DFT results

Kr (Fm-3m), 4.5 GPa by DFT-LDA => theoretical E_gap 6.99 eV; vs lab value: Kr (solid, Fm-3m) at ambient pressure: band gap 11.6 eV (single crystal)
CuSbF6 (P3m1) by r²SCAN+D3(BJ) => lattice constant a 5.715 Å, lattice parameter c 14.35 Å, D_calc 3.674 g/cm³, average nearest-neighbour interatomic distance 1.919 Å, d_min(Cu–any atom) 1.877 Å
Y3Zn4Al2 (C2/m) by MS0 => mean density of states in a window of roughly ±0.2 eV centred on E_F 0.598 states/eV per atom
Na3CrCl6 (P-31c) by r2SCAN meta-GGA => ΔH_f -1.87 eV per atom; vs lab value: formation enthalpy -415.7 kcal/mol
ZrNb2Ti3Ge2Si (Amm2) by SCAN => theoretical E_gap 0.00 eV
Sc3Pd2Sn4 (P-6) by GGA-PBEsol => lowest optical phonon frequency at Γ (imaginary shown as negative) 42.79 cm^-1
Mg2C3 (Pnnm), at 12 GPa by PBEsol+D3(BJ) => theoretical lowest direct bandgap 2.610 eV
CsRbLi2Cd2Te4 (C222) by DFT-LDA => hole effective mass (harmonic mean over directions) 0.343 mₑ
Rb3TaS4 (I-43m) by SCAN => atomic volume 32.3 Å3/atom
RbBrCl2 (R-3m), (0001) biaxial strain, ε_∥ = +2%, ε_⊥ = 0 by rSCAN (remark: doubtful) => hole effective mass (harmonic mean over directions) 2.468 mₑ
Ag8CuSn3 (P3m1), 2 GPa by rVV10 (remark: doubtful) => mean density of states in a window of roughly ±0.4 eV centred on E_F 0.366 states/eV per atom
CdMgSTe (I-4m2), 6 GPa by r2SCAN meta-GGA (remark: doubtful: the average over energy may be far from the value at the Fermi level itself, and can even change the other way) => mean density of states in a window of roughly ±0.2 eV centred on E_F 0.050 states/eV per atom